According to r²SCAN, C segregated to the coincidence interface between Cu(111) and Mo(110) (most stable site, one solute atom per 1.11 nm², matched at 10:8 surface cells, rotated by 5.3°, Mo strained by 0.3% and -1.7%) (remark: an idealized interface, with no sites tried inside the Mo) has a shortest C-Cu distance from the solute of 1.93 Å, a shortest C-Mo distance from the solute of 2.06 Å, a Bader charge of the C solute of -1.31 e and a Voronoi volume of the C solute of 8.3 Å³.